Simulation summary

Calculations on tetragonal ordered CdSn0.5Si0.5As2 (I-4, no. 82) with r2SCAN+rVV10 yield a bulk modulus of 64 GPa.
With r2SCAN+rVV10, we obtain for LiBrO3 (P21) a field gradient Vzz (Li) of -0.038 ×10²¹ V/m², a field gradient's asymmetry (Li) of 0.67, a quadrupole coupling size (Li) of 0.037 MHz, a highest NQR line (Li) of 0.020 MHz, a field gradient Vzz (Br) of -47.9 ×10²¹ V/m² and a field gradient's asymmetry (Br) of 0.02.
Calculations on CeIr3Si2 (P6/mmm) with r²SCAN yield a net moment of 0.00 μB per atom.
Calculations on Ti4GeSi3 (P21/m) with r²SCAN (remark: metallic, and in good metals electrons carry most of the heat) yield an electronic thermal conductivity by Wiedemann Franz at 300 K of 29 W/(m K), a bulk over shear modulus of 1.52, a longitudinal sound speed of 7.65 km/s, a transverse sound speed of 4.53 km/s, a mean sound speed of 5.02 km/s, a Debye temperature of 605 K and a minimum lattice thermal conductivity of 1.5 W/(m K).
With r2SCAN+rVV10, we obtain for trigonal In2HfF6 (indium hafnium fluoride) (P-3m1, no. 164) a hole mass (in the ab plane) of 3.6 m_e and a hole mass (along c) of 11 m_e.
With r²SCAN, we obtain for tetragonal Na3ZnH5 (sodium zinc hydride) (I4/mcm, no. 140) a volume of 12.2 Å³ per atom.
Calculations on trigonal CdGeTeO6 (P-31c, no. 163) with r²SCAN yield a hole mass (in the ab plane) of 6.1 m_e and a hole mass (along c) of 3.0 m_e.
Calculations on triclinic GaInZnSe2S2 (P1, no. 1) with r²SCAN yield a quadrupole coupling size (In) of 25.1 MHz, a highest NQR line (In) of 4.17 MHz, a field gradient Vzz (Ga) of 0.99 ×10²¹ V/m², a field gradient's asymmetry (Ga) of 0.70, a quadrupole coupling size (Ga) of 4.08 MHz and a highest NQR line (Ga) of 2.20 MHz.
Calculations on monoclinic magnesium molybdate (C2/c, no. 15) with r2SCAN+rVV10 yield a bulk modulus of 63 GPa.
Calculations on tetragonal Bi2Ba5OTe (P4/mmm, no. 123) with r2SCAN+rVV10 yield a nearest neighbours (Ba–O) of 2.61 Å, a nearest neighbours (Ba–Te) of 3.35 Å and a nearest neighbours (Ba–Bi) of 3.71 Å.
Calculations on CaMgBr4 (P2/m) with r2SCAN+rVV10 shifted to the HSE06 gap yield a refractive index at long wavelengths of 1.81, an electronic permittivity of 3.27, a refractive index at 589 nm of 1.84, a birefringence at long wavelengths of 0.032, a birefringence at 589 nm of 0.035 and a Abbe number of 35.
With r2SCAN+rVV10, we obtain for orthorhombic SrPu2S4 (strontium plutonium sulfide) (Cmcm, no. 63) a sizes of spin moments (with spin-orbit coupling, Pu) of 4.48 μB.